Calculated properties

crystal, system, method, remark, classical turning point at 1000 eV [angstrom], classical turning point at 3000 eV [angstrom]
isolated neutral Mg–Au diatomic system, "lowest electronic state found, head-on collision, by centre-of-mass energy", scalar-relativistic LDA, not checked against measurements, 0.556, 0.3846